At the B2GP-PLYP-D3(BJ)//ωB97X-D3(BJ) level, gas-phase MoHCl₄ fragmenting into MoCl₄ and atomic hydrogen (remark: not checked against measurements) shows a bond dissociation energy at 0 K of 1.29 eV.
At the CCSD(T)//ωB97X-D3(BJ) level, the gas-phase dissociation AlHBr2 → AlHBr + Br (remark: not checked against measurements) shows a bond dissociation energy at 0 K of 4.32 eV.
According to ωB97M-V//ωB97X-D3(BJ), the LaCl₂ + NCO dissociation channel of the isolated LaCl₂(NCO) molecule (remark: not checked against measurements) has a bond dissociation energy at 0 K of 5.30 eV.
At the CCSD(T)//ωB97X-D3(BJ) level, gas-phase Nb(O)H₂ fragmenting into Nb(O)H and atomic hydrogen (remark: not checked against measurements; some of this molecule's thresholds have a large triples correction) shows a bond dissociation energy at 0 K of 2.92 eV.
At the PBE0-D3(BJ)//ωB97X-D3(BJ) level, the gas-phase dissociation SiH3(dmp) → SiH3 + dmp (dmp: 3-dimethylaminopropyl) (remark: not checked against measurements) shows a bond dissociation energy at 0 K of 3.52 eV.
According to ωB97M-V//ωB97X-D3(BJ), gas-phase ZrOCl₂ fragmenting into ZrOCl and atomic chlorine (remark: not checked against measurements) has a bond dissociation energy at 0 K of 5.13 eV.
According to CCSD(T)//ωB97X-D3(BJ), the MgI + OH dissociation channel of the isolated MgI(OH) molecule (remark: not checked against measurements) has a bond dissociation energy at 0 K of 4.69 eV.
At the ωB97M-V//ωB97X-D3(BJ) level, the gas-phase dissociation CHBrI2 → CHI2 + Br (remark: not checked against measurements) shows a bond dissociation energy at 0 K of 2.45 eV.
At the B2GP-PLYP-D3(BJ)//ωB97X-D3(BJ) level, the gas-phase dissociation BMe(OMe) → BMe + OCH3 (remark: not checked against measurements) shows a bond dissociation energy at 0 K of 4.78 eV.
According to PBE0-D3(BJ)//ωB97X-D3(BJ), the gas-phase dissociation HfCl4(py) → HfCl3(py) + Cl (py: pyridine) (remark: not checked against measurements) has a bond dissociation energy at 0 K of 4.55 eV.
At the PBE0-D3(BJ)//ωB97X-D3(BJ) level, gas-phase SnCl₃(NSi₂H₆) fragmenting into SnCl₂(NSi₂H₆) and atomic chlorine (remark: not checked against measurements) shows a bond dissociation energy at 0 K of 3.57 eV.
At the ωB97M-V//ωB97X-D3(BJ) level, the gas-phase dissociation GeMe3(StBu) → GeMe3 + StBu (remark: not checked against measurements) shows a bond dissociation energy at 0 K of 3.39 eV.
At the B2GP-PLYP-D3(BJ)//ωB97X-D3(BJ) level, the gas-phase dissociation SiMe2(OSiMe3)2 → (CH3)2SiOSi(CH3)2OSi(CH3)3 + CH3 (parent molecule: octamethyltrisiloxane) (remark: not checked against measurements) shows a bond dissociation energy at 0 K of 3.91 eV.
At the ωB97M-V//ωB97X-D3(BJ) level, gas-phase BHCl₂ fragmenting into BCl₂ and atomic hydrogen (remark: not checked against measurements) shows a bond dissociation energy at 0 K of 4.51 eV.
According to PBE0-D3(BJ)//ωB97X-D3(BJ), the gas-phase dissociation HfMeF3 → HfF3 + CH3 (remark: not checked against measurements) has a bond dissociation energy at 0 K of 3.37 eV.
At the ωB97M-V//ωB97X-D3(BJ) level, the In(SH)₂ + SH dissociation channel of the isolated In(SH)₃ molecule (remark: not checked against measurements) shows a bond dissociation energy at 0 K of 3.08 eV.
According to PBE0-D3(BJ)//ωB97X-D3(BJ), gas-phase HfCl₂Br₂ fragmenting into HfClBr₂ and atomic chlorine (remark: not checked against measurements) has a bond dissociation energy at 0 K of 5.18 eV.
At the PBE0-D3(BJ)//ωB97X-D3(BJ) level, the gas-phase dissociation AlCpCl → AlCp + Cl (remark: not checked against measurements) shows a bond dissociation energy at 0 K of 2.88 eV.
At the r2SCAN-D4//ωB97X-D3(BJ) level, the gas-phase dissociation H2 → H + H (parent molecule: hydrogen) (remark: not checked against measurements) shows a bond dissociation energy at 0 K of 4.38 eV.
At the CCSD(T)//ωB97X-D3(BJ) level, gas-phase SF₃Cl fragmenting into SF₂Cl and atomic fluorine (remark: not checked against measurements) shows a bond dissociation energy at 0 K of 3.76 eV.
According to ωB97M-V//ωB97X-D3(BJ), the gas-phase diatomic BF dissociating to B + F (remark: not checked against measurements) has a bond dissociation energy at 0 K of 7.88 eV.
At the B2GP-PLYP-D3(BJ)//ωB97X-D3(BJ) level, gas-phase ReO₃F fragmenting into ReO₂F and atomic oxygen (remark: not checked against measurements) shows a bond dissociation energy at 0 K of 6.12 eV.
At the PBE0-D3(BJ)//ωB97X-D3(BJ) level, gas-phase GeCl₂I fragmenting into GeClI and atomic chlorine (remark: not checked against measurements) shows a bond dissociation energy at 0 K of 2.18 eV.
According to CCSD(T)//ωB97X-D3(BJ), the gas-phase dissociation GeMe3Cl → GeMe2Cl + CH3 (remark: not checked against measurements) has a bond dissociation energy at 0 K of 3.47 eV.